HSE06@PBE run on PbCl2-type barium diiodide(001) slab, 21.7 Å film finished: calculated direct band gap = 4.481 eV
DFT-PBE run on MgAu2TiGe2(11-20) slab [R3m, No. 160], 4.3 Å film finished: ionisation energy = 4.41 eV
DFT-PBE run on SiO2, (100) film, about 8 Å thick, with S for the outermost O finished: calculated direct band gap = 1.404 eV
revTPSS run on AsVO4 [Cmcm, No. 63] finished: largest single-site spin moment (m_max) = 1.804 μ_B